amorphous oxide with a metal composition of In:Ga:Zn = 10:1:1, O atom (bonded to 3 In and 1 Zn; 3.14 Å from the defect) at an O vacancy (charge 0; the missing O was bonded to 4 In; nearest metals In at 2.0 Å, In at 2.0 Å, In at 2.5 Å, In at 3.0 Å and Zn at 3.4 Å)
functional: r²SCAN
remark: such values missed their lab check; a learned potential made the glass; it may ionize in a larger cell
nuclear quadrupole coupling constant C_Q of ¹⁷O: 2.11 MHz
electric field gradient asymmetry parameter: 0.42